First-principles data

## α-CsPbI3 (space group Pm-3m), at 1 GPa
PW91 results
computed energy band gap: 1.25 eV

## Ge$_{2}$Ga$_{2}$S$_{5}$ (space group #164)
rev-vdW-DF2 results
ρ$_{calc}$: 4.250 g cm⁻³
⟨d$_{NN}$⟩: 2.525 Å
unit-cell edge length a: 3.659 Å
c-axis length: 15.00 Å
mean first-shell distance at the S site: 2.598 Å